Calculations on Mg6AgZn2 (#164) with r²SCAN yield an electrons per atom (filled shells, Ag 4d) of 9.9, a band centre from the Fermi level (filled shells, Ag 4d) of -5.56 eV, an electrons per atom (filled shells, Zn 3d) of 10 and a band centre from the Fermi level (filled shells, Zn 3d) of -7.62 eV.
With r²SCAN, we obtain for LaMgZn (#187) an electrons per atom (filled shells, La 5d) of 3.0, a band centre from the Fermi level (filled shells, La 5d) of -1.48 eV, an electrons per atom (filled shells, La 4f) of 0.1, a band centre from the Fermi level (filled shells, La 4f) of -0.82 eV, an electrons per atom (filled shells, Zn 3d) of 10 and a band centre from the Fermi level (filled shells, Zn 3d) of -7.11 eV.
Calculations on Ca2AgTaO6 (#11) with r²SCAN yield an electrons per atom (filled shells, Ag 4d) of 9.1, a band centre from the valence band top (filled shells, Ag 4d) of -3.86 eV, an electrons per atom (filled shells, Ta 5d) of 2.4, a band centre from the valence band top (filled shells, Ta 5d) of -3.51 eV, an electrons per atom (filled shells, O 2p) of 5.1 and a band centre from the valence band top (filled shells, O 2p) of -2.02 eV.
Calculations on Ba3Fe2InO8 (#164) with r2SCAN+U yield an electrons per atom (filled shells, Ba 5p) of 5.9, a band centre from the valence band top (filled shells, Ba 5p) of -11.27 eV, an electrons per atom (filled shells, Fe 3d) of 5.8, a band centre from the valence band top (filled shells, Fe 3d) of -4.99 eV, an electrons per atom (filled shells, In 5s) of 0.5 and a band centre from the valence band top (filled shells, In 5s) of -5.96 eV.
With r²SCAN, we obtain for Ta4W2Al3C3 (#15) an electrons per atom (filled shells, Ta 5d) of 4.0, a band centre from the Fermi level (filled shells, Ta 5d) of -3.78 eV, an electrons per atom (filled shells, W 5d) of 4.9, a band centre from the Fermi level (filled shells, W 5d) of -3.74 eV, an electrons per atom (filled shells, Al 3p) of 2.2 and a band centre from the Fermi level (filled shells, Al 3p) of -3.85 eV.
With r2SCAN+rVV10, we obtain for YCo (#166) an electrons per atom (filled shells, Y 4d) of 2.0, a band centre from the Fermi level (filled shells, Y 4d) of -1.82 eV, an electrons per atom (filled shells, Co 3d) of 7.8 and a band centre from the Fermi level (filled shells, Co 3d) of -2.60 eV.
With r²SCAN, we obtain for CrNi5Rh2 (#55) an electrons per atom (filled shells, Cr 3d) of 5.0, a band centre from the Fermi level (filled shells, Cr 3d) of -2.64 eV, an electrons per atom (filled shells, Ni 3d) of 8.8, a band centre from the Fermi level (filled shells, Ni 3d) of -2.29 eV, an electrons per atom (filled shells, Rh 4d) of 8.4 and a band centre from the Fermi level (filled shells, Rh 4d) of -3.16 eV.
Calculations on Ba2MgSbO6 (#225) with r²SCAN yield an electrons per atom (filled shells, O 2p) of 5.2 and a band centre from the Fermi level (filled shells, O 2p) of -1.69 eV.
Calculations on RbNaGeF6 (#149) with r²SCAN yield an electrons per atom (filled shells, Rb 4p) of 6.0, a band centre from the valence band top (filled shells, Rb 4p) of -6.08 eV, an electrons per atom (filled shells, Ge 4s) of 0.5, a band centre from the valence band top (filled shells, Ge 4s) of -5.97 eV, an electrons per atom (filled shells, Ge 4p) of 0.7 and a band centre from the valence band top (filled shells, Ge 4p) of -3.22 eV.
With r²SCAN, we obtain for Ba2Pt4CuAs3 (#115) an electrons per atom (filled shells, Ba 5p) of 6.0, a band centre from the Fermi level (filled shells, Ba 5p) of -13.10 eV, an electrons per atom (filled shells, Pt 5d) of 9.1, a band centre from the Fermi level (filled shells, Pt 5d) of -3.34 eV, an electrons per atom (filled shells, Cu 3d) of 9.8 and a band centre from the Fermi level (filled shells, Cu 3d) of -2.42 eV.
Calculations on Cu2MnSnTe2Se2 (#5) with r2SCAN+rVV10 yield an electrons per atom (filled shells, Cu 3d) of 9.8, a band centre from the valence band top (filled shells, Cu 3d) of -2.15 eV, an electrons per atom (filled shells, Mn 3d) of 5.3, a band centre from the valence band top (filled shells, Mn 3d) of -3.50 eV, an electrons per atom (filled shells, Sn 5s) of 1.4 and a band centre from the valence band top (filled shells, Sn 5s) of -8.31 eV.
Calculations on VS2 (P-6m2) with r2SCAN+rVV10 yield an electrons per atom (filled shells, V 3d) of 3.8, a band centre from the valence band top (filled shells, V 3d) of -2.55 eV, an electrons per atom (filled shells, S 3p) of 4.4 and a band centre from the valence band top (filled shells, S 3p) of -3.13 eV.
Calculations on Th4Pd10In21 (#12) with r²SCAN yield an electrons per atom (filled shells, In 5s) of 1.1, a band centre from the Fermi level (filled shells, In 5s) of -5.96 eV, an electrons per atom (filled shells, In 5p) of 2.0 and a band centre from the Fermi level (filled shells, In 5p) of -3.37 eV.
Calculations on Na2SiSe4 (C2/m) with r2SCAN+rVV10 yield an electrons per atom (filled shells, Si 3p) of 2.3, an electrons per atom (filled shells, Se 4p) of 4.6 and a band centre from the valence band top (filled shells, Se 4p) of -2.37 eV.
With r²SCAN, we obtain for PtIn6Ge2O9 (#225) an electrons per atom (filled shells, Ge 4s) of 0.6, a band centre from the valence band top (filled shells, Ge 4s) of -8.62 eV, an electrons per atom (filled shells, Ge 4p) of 1.0, a band centre from the valence band top (filled shells, Ge 4p) of -5.69 eV, an electrons per atom (filled shells, O 2p) of 4.9 and a band centre from the valence band top (filled shells, O 2p) of -4.04 eV.
Calculations on Mg5ZnIn2 (#139) with r²SCAN yield an electrons per atom (filled shells, Zn 3d) of 10, a band centre from the Fermi level (filled shells, Zn 3d) of -7.39 eV, an electrons per atom (filled shells, In 5s) of 1.4, a band centre from the Fermi level (filled shells, In 5s) of -5.50 eV, an electrons per atom (filled shells, In 5p) of 2.9 and a band centre from the Fermi level (filled shells, In 5p) of -3.12 eV.